DFT results

WC predicts that Be$_{3}$LaYAs$_{4}$ (space group P$\bar{6}$m2, hexagonal) (remark: doubtful: the cell and its end members may not have kept one structure) has an energy of mixing from Be3La2As4 and Be3Y2As4 in the P-6m2 structure of 20.79 meV/atom.